At the DD-PBE0 on HSE06 geometries level, the Si(Y)–N(O) pair in cubic Y2O3 (defect charge -1, S = 1/2, Y position (6 × O, d_avg = 2.28 Å), ~C1 point symmetry) (remark: this charge is never the stable one) shows a total spin population on the N atoms of 0.00 electrons, a total spin population on the O atoms of 0.38 electrons, a total spin population on the Si atoms of 0.01 electrons and a total spin population on the Y atoms of 0.62 electrons.